DFT results

Mg₃InGaO₆ (space group R3m, rhombohedral), P_O (site 3 of 6), 1 in every 18 substituted / PBE / M_tot per cell: 1 μB / maximum local spin moment: 0.630 μB
CdI2-type MgCl₂, neutral V_Mg, (0001)-oriented, in-plane biaxial strain of +1%, supercell size 27 atoms / PBEsol+D3(BJ) / M_tot per cell: 1.992 μB / maximum local spin moment: 0.220 μB
BN (space group Fmm2, orthorhombic), C_N, 1 in every 12 substituted / r2SCAN / M_tot per cell: 1 μB / maximum local spin moment: 0.196 μB
MnBi2Te4, neutral Te-on-Bi antisite in a sheet, 28-atom cell / PBEsol / M_tot per cell: 19 μB / maximum local spin moment: 4.015 μB